Computed values

optPBE-vdW gives C10H8Cl2F2N2Pt in P-1 a theoretical smallest valence-to-conduction band gap at the same k-point of 2.274 eV.

HSE06+D3 predicts that C4Cl3CoO4Si in R3 (at 1.5 GPa) has a theoretical smallest valence-to-conduction band gap at the same k-point of 5.366 eV.

PBEsol predicts that Ba<sub>3</sub>Be<sub>3</sub>As<sub>2</sub>PH<sub>3</sub> in #146 (biaxially strained by +0.8% in the (10-10) plane) has a theoretical smallest valence-to-conduction band gap at the same k-point of 1.897 eV.

DSH predicts that C<sub>6</sub>Cl<sub>4</sub>S<sub>6</sub>Os<sub>2</sub> in #12 (at 2 GPa) has a theoretical smallest valence-to-conduction band gap at the same k-point of 3.812 eV.

rev-vdW-DF2 gives Al<sub>6</sub>Se<sub>5</sub>S in #156 (at 1 GPa) a theoretical smallest valence-to-conduction band gap at the same k-point of 1.970 eV.

HSE06+D3(BJ) predicts that Ti<sub>3</sub>PtS<sub>8</sub> in #166 has a theoretical smallest valence-to-conduction band gap at the same k-point of 0.779 eV.

r²SCAN+D3(BJ) gives In<sub>3</sub>Se<sub>2</sub>S in #156 (at 3 GPa) a theoretical smallest valence-to-conduction band gap at the same k-point of 1.017 eV.

PBEsol0 predicts that Rb<sub>3</sub>NaS<sub>2</sub> in #115 has a theoretical smallest valence-to-conduction band gap at the same k-point of 3.542 eV.

HSE06 gives Pb<sub>3</sub>S<sub>4</sub> in #55 a theoretical smallest valence-to-conduction band gap at the same k-point of 0.490 eV and an optical transition energy (median) of 4.152 eV.

PBEsol+D3(BJ) gives Ga7AlTeSe7 in P3m1 (+1% uniaxial strain along [1-100]) a theoretical smallest valence-to-conduction band gap at the same k-point of 0.544 eV.

SCAN gives SbInF<sub>6</sub> in #148 a theoretical smallest valence-to-conduction band gap at the same k-point of 3.917 eV.

HSE06 predicts that Mg<sub>2</sub>PbHg<sub>4</sub>Te<sub>7</sub> in #160 (keeping the Mg<sub>2</sub>CdHg<sub>4</sub>Te<sub>7</sub> lattice) has a theoretical smallest valence-to-conduction band gap at the same k-point of 0.723 eV.